monoclinic HfO2 (P21/c), La on Hf's site next to S on O's site, charge +1, on the O site with 3 Hf at 2.04 to 2.14 Å, atom: S with 1 O at 1.72 Å, 4 Hf at 2.52 to 3.31 Å and 1 La at 3.23 Å, part of the defect by r²SCAN => ground-state partial charge on sulfur from Bader analysis -0.15 e